Nb2CaKO6 (Cmmm, No. 65), under +1.5% shear between [010] and [001]
functional: optB88-vdW
density of states within about 0.2 eV of the Fermi level: 0.181 states/eV per atom

Y6CSb2S3 (C2/m, No. 12)
functional: r2SCAN meta-GGA
formation energy: -1.68 eV per atom

InPdPtY (P63mc, No. 186)
functional: PBEsol+DMFT
largest lasting moment of a d shell in the paramagnet: 0.013 μB
largest instantaneous moment of a d shell: 0.710 μB
mass enhancement of the quasiparticles: 1.003

Mn5Co6Ga (Cmmm)
functional: r2SCAN meta-GGA
bulk modulus: 201 GPa

Al4TlRh5 (P4/mmm, No. 123), under +2.4% shear between [100] and [001]
functional: DFT (PBEsol)
density of states within about 0.2 eV of the Fermi level: 0.268 states/eV per atom
energy relative to the unstrained cell: 1.463 meV/atom
shear stress: 1.374 GPa

silver dithionate (P21/m, No. 11)
functional: DFT (PBEsol)
remark: doubtful
lattice constant a: 5.737 Å

ordered Cd0.6Hg0.4S (Imm2, No. 44), (001) biaxial strain, ε = +1.5%
functional: r2SCAN meta-GGA
mean electron effective mass: 0.09 electron masses

Ti2HfC2 (P63/mmc, No. 194)
functional: MACE-MPA-0 (machine-learned potential)
lowest optical phonon at the zone centre (negative if imaginary): -44.18 cm⁻¹

IrSb (P63/mmc, No. 194)
functional: TM
density of states within about 0.2 eV of the Fermi level: 0.449 states/eV per atom
mean Fermi velocity: 7.787 10⁵ m/s

Al2PtCo (P21, No. 4), +1.5% uniaxial deformation along [100], cell otherwise fixed
functional: HSE06 hybrid DFT
calculated band gap: 0.00 eV

NiIrMnTa (Pmmm, No. 47)
functional: WC
formation energy: -0.37 eV per atom

Ge2TeSe6 (C2/m, No. 12), at the lattice parameters of Sn2TeSe6
functional: r2SCAN+rVV10
mean distance to the nearest neighbour: 2.615 Å
mean distance from the Ge site to its 6 nearest neighbours: 2.621 Å

Sr2MgGeN (P21/m)
functional: HSE12s
volume: 24.6 Å³ per atom

Tl2TeCl4Br2 (I4/mmm, No. 139)
functional: DFT-LDA
lowest optical phonon at the zone centre (negative if imaginary): -58.16 cm⁻¹

Ni2W (I4/mmm, No. 139)
functional: HSE06 hybrid DFT
volume: 12.1 Å³ per atom

Cu5Au (Pmmn, No. 59)
functional: DFT-LDA
density of states within about 0.4 eV of the Fermi level: 0.291 states/eV per atom